First-principles data

Q: What does HSE06 give for Sr3SiO (space group Imma) (+1% biaxial strain in the (100) plane, other dimensions held)?
A: The avg. NN distance rNN is 2.687 Å, the shortest Si nearest-neighbour distance is 3.185 Å and the maximum first-shell bond length around silicon is 4.032 Å.

Q: What does SevenNet-0 (machine-learned potential) give for LiRuO3 (space group P21/m)?
A: The bulk modulus is 66 GPa.

Task: estimate the MACE-MPA-0 (machine-learned potential) result for Cu1 In1 Ir1 Ti1 (space group F-43m, No. 216) (+1.6% biaxial strain in the (111) plane, other dimensions held).
Answer: strain energy 8.235 meV atom⁻¹ and average in-plane normal stress (+ tensile, − compressive) 4.977 GPa

Task: estimate the PBEsol+DMFT result for Mo2 S4 Se2 V1 (space group P3m1, No. 156).
Answer: maximum long-time d-shell magnetic moment in the paramagnetic phase 0.542 μB, largest unscreened (instantaneous) d-shell local moment 1.862 μB and quasiparticle mass enhancement 1.547

Q: What does r2SCAN+rVV10 give for Br1 Ca4 I1 N2 (space group R-3m, No. 166)?
A: The reciprocal of the direction-averaged inverse hole effective mass is 0.833 m0.

Task: estimate the MVS result for NbZrInAl (space group P4mm).
Answer: mean density of states in a window of roughly ±0.2 eV centred on EF 0.518 states/eV per atom

Q: What does r2SCAN+D3(BJ) give for AsCl5 (space group C2/m) (at 1 GPa) (remark: doubtful)?
A: The reciprocal of the direction-averaged inverse hole effective mass is 1.420 m0.

Q: What does SOGGA11 give for Cr2 Se2 Te2 Ti1 (space group Cm, No. 8) (-1% uniaxial strain along [100])?
A: The mean density of states in a window of roughly ±0.2 eV centred on EF is 0.617 states/eV per atom, the spin polarization near EF is 40.71 % and the highest spin moment of any atom is 3.087 μB.

Q: What does PET-OMat-S (machine-learned potential) give for Cr2Rh2CoNi (space group Pm) (remark: without LO-TO splitting)?
A: The maximum zone-center phonon frequency (no LO-TO splitting) is 274 1/cm.

Task: estimate the PBE0 result for RbPbIBr2 (space group Cmc21).
Answer: calculated Eg^dir 4.271 eV

Q: What does rVV10 give for C10H6O6 (space group C2/c, No. 15)?
A: The lowest zone-centre optic mode frequency (negative when imaginary) is 53.11 1/cm.

Task: estimate the MACE-MPA-0 (machine-learned potential) result for Pt3 Si4 (space group C2/m, No. 12).
Answer: lowest zone-centre optic mode frequency (negative when imaginary) 37.64 1/cm

Q: What does MACE-MPA-0 (machine-learned potential) give for B2 Fe1 Hf1 Ir1 (space group I-4m2, No. 119)?
A: The lowest zone-centre optic mode frequency (negative when imaginary) is 98.52 1/cm.

Q: What does PBEsol give for Al1 Fe1 Mg1 Nb1 (space group F-43m, No. 216) (on the lattice of MgNbRuAl)?
A: The bulk modulus is 111 GPa.

Q: What does PET-MAD-S 1.6 (machine-learned potential) give for Te1 Ti3 (space group Pm-3n, No. 223) (remark: without LO-TO splitting)?
A: The maximum zone-center phonon frequency (no LO-TO splitting) is 304 1/cm.

Q: What does PBEsol give for NaGaO2 (space group P63/mmc) (on the lattice of CuGaO2)?
A: The calculated Eg^dir is 2.170 eV.